Simulation summary

The (11-20) surface of SrIrGaO6 [P312] (10.3 Å film) was studied in DFT-LDA, where its electron affinity χ equals 5.93 eV.
The (100) surface of Ag2SnSTe2 [Cmc21] (19.9 Å film) was studied in rev-vdW-DF2, where its electron affinity χ equals 4.73 eV.
Within DFT (PBEsol), hexagonal CaAs [P-62m] is found to have an average DOS within approximately ±0.4 eV of the Fermi level of 0.142 states/eV per atom.
Within DFT-LDA, trigonal Hg2Zn4S5Se [P3m1] is found to have a calculated largest energy gap near the Fermi level of 0.611 eV and a calculated gap between the highest occupied and lowest unoccupied levels of 0.611 eV.
Within r2SCAN meta-GGA, monoclinic V2Mo2C3(001) [C2/m] (15.2 Å thick film) is found to have a calculated bandgap of 0.00 eV.
Hg_In (6-fold site) in trigonal Sr2In [P31m] (sublattice concentration 1/9) was studied in MACE-MPA-0 (machine-learned potential) (remark: doubtful: it relaxed to a cell whose proportions differ from the given one's by over 8%), where its substitution energy E_sub equals -0.17 eV.
Within HSE03, BaZnSn [P63/mmc] is found to have an average DOS within approximately ±0.4 eV of the Fermi level of 0.230 states/eV per atom.
In substituting for Au in Y5Rh2Au [Fmmm] (1 in 4) was studied in r2SCAN meta-GGA, where its unit-cell edge length a equals 10.77 Å, its lattice parameter b equals 10.77 Å, its unit cell dimension c equals 13.59 Å, its doped-site bond distance d_avg, averaged over the 10 nearest neighbours equals 3.293 Å and its change in average atomic volume equals 1.192 %.
V2TaMoS8 [Imm2] was studied in r2SCAN+D3(BJ) (remark: doubtful: the average over energy may be far from the value at the Fermi level itself, and can even change the other way), where its average DOS within approximately ±0.4 eV of the Fermi level equals 0.324 states/eV per atom.
Within SevenNet-l3i5 (machine-learned potential), S_O (next to 2 Al and 1 Ti) in pseudobrookite-type aluminium titanate (sublattice concentration 1/30) is found to have a substitution energy E_sub of 4.51 eV.
Within r2SCAN meta-GGA, Zn_Cu (site 1 of 2) in enargite-type Cu3SbS4 (sublattice concentration 1/12) is found to have a unit-cell edge length a of 7.600 Å, a lattice parameter b of 6.565 Å, a unit cell dimension c of 6.291 Å, a doped-site bond distance d_avg, averaged over the 4 nearest neighbours of 2.344 Å and a change in average atomic volume of 1.366 %.
Within DFT (PBEsol), tetragonal HfNbNi2Si4 [P4mm] (remark: doubtful) is found to have a magnetic moment per atom of 0.00 Bohr magnetons per atom.